DFT results

At the transition-state theory on r2SCAN+rVV10 (no better than guessing on published processes) level, the initial uptake of bis(ethylcyclopentadienyl)ruthenium after the inhibitor (dimethylamino)trimethylsilane (100 Pa; a layer with a one-molecule gap in each cell wherever it stays, which leaves SiOCH with none) on bare Mo(110) versus methylated amorphous SiO2 (SiOCH model) with 2.8 Si-CH3 per nm² and 1.4 OH per nm² (precursor at 10 Pa) (remark: this method missed its lab check on sticking probabilities; first steps on ideal surfaces, not a film's selectivity; one patch of a glass that a learned potential made; the limits are for a further step that takes 1 s or no time; the slab may have a lower form; this approach missed its lab check on selectivity; uptake on Mo(110) may be too high; uptake on SiOCH may be too high) shows a lower bound on the uptake rate on Mo(110) relative to that on SiOCH at 150 °C, as log10 of 18.8 and an upper bound for the uptake rate on Mo(110) relative to that on SiOCH, as log10, at 150 °C of 22.8.